| Crystal | Symmetry | Case | Theory | Bulk modulus [GPa] | lab value |
|---|---|---|---|---|---|
| RuIrNiSi<sub>6</sub> (ruthenium iridium nickel silicide) | No. 156 | - | MACE-MPA-0 (machine-learned potential) | 168 | - |
| RuPt2NiGe4 | Pm | - | PET-OMat-S (machine-learned potential) | 145 | - |
| InGa<sub>5</sub>P<sub>6</sub> (indium gallium phosphide) | No. 8 | - | MACE-MPA-0+D3(BJ) (machine-learned potential) | 84 | - |
| Ba<sub>2</sub>OI<sub>2</sub> | No. 72 | - | MACE-MPA-0 (machine-learned potential) | 23 | - |
| Cu-Al compound CuAl<sub>5</sub> | No. 167 | - | EAM (force field) | 91 | - |
| BaCaTi<sub>2</sub>O<sub>6</sub> (barium calcium titanium oxide) | No. 99 | - | MACE-MPA-0+D3(BJ) (machine-learned potential) | 126 | - |
| rock-salt tin monosulfide | No. 225 | using the SnSe cell parameters | r2SCAN | 37 | unstrained SnS (alpha): bulk modulus = 36.6 GPa |
| Bi<sub>6</sub>Te<sub>5</sub>Se | No. 156 | - | PET-OMAD-S+D3(BJ) (machine-learned potential) | 44 | - |
| GeHfN<sub>2</sub> | No. 166 | - | optB88-vdW | 160 | - |
| inverse perovskite Ba<sub>3</sub>PbO | - | - | rSCAN | 38 | - |
| SnGeS<sub>2</sub> | No. 160 | - | PBE | 36 | - |
| Mn<sub>3</sub>Co<sub>2</sub>NiSi<sub>6</sub> (manganese cobalt nickel silicide) | No. 65 | - | MACE-MPA-0 (machine-learned potential) | 150 | - |